| Formula | Space group | Method | Volume [Å³/atom] |
|---|---|---|---|
| monoclinic AuSn6Se3S2 | C2/m | r2SCAN+rVV10 | 24.7 |
| monoclinic Y-Ir-Al compound Y2IrAl | P2_1/m | r2SCAN meta-GGA | 23.5 |
| Ho2OsGe2 | C2/m | r2SCAN meta-GGA | 20.2 |
| trigonal CsLiPuBr6 (cesium lithium plutonium bromide) | P-31c | r2SCAN+rVV10 | 38.7 |
| Mg4Cu3 | I4/mmm | r2SCAN meta-GGA | 16.6 |
| Cs2PdPoO6 | P-3m1 | r2SCAN meta-GGA | 20.2 |
| LaRh2Ga3 | P6/mmm | r2SCAN meta-GGA | 17.9 |
| orthorhombic Ca-Ga-Al compound CaGa2Al | Cmcm | r2SCAN meta-GGA | 20.1 |
| monoclinic Sr2Cu3Si2 (strontium copper silicide) | C2/m | r2SCAN meta-GGA | 19.5 |
| trigonal TlIrIO6 | P312 | r2SCAN meta-GGA | 16.3 |
| monoclinic LaPtF7 (lanthanum platinum fluoride) | P2_1/c | r2SCAN meta-GGA | 15.8 |
| Zr2Rh5Si | Pbam | r2SCAN meta-GGA | 15.0 |